Calculations on Au diffusion along the Σ11 (113)[1-10] symmetric tilt grain boundary in fcc Ir with RPBE (remark: the same calculation in r2SCAN missed its lab check) yield a vacancy-mediated migration barrier of substitutional Au on Ir sites along [1-10], as an Au–vacancy pair of 1.60 eV and a vacancy-mediated migration barrier of substitutional Au on Ir sites along [33-2], as an Au–vacancy pair of 2.49 eV.